Cu4CdHgSi2O8 in Pm by DFT (PBEsol) -> energy of mixing from Cu2HgSiO4 and Cu2CdSiO4 in the Pmn21 structure -0.506 meV/atom